Ti2SnS6 (space group P-31m) was studied in HSE06, where its theoretical bandgap energy equals 0.70 eV.
When VO2 (P21/c) is measured, the band gap is 0.7 eV (300 K). Within r2SCAN+U, vanadium(IV) oxide(M) (spin-restricted) is found to have a theoretical bandgap energy of 0.57 eV.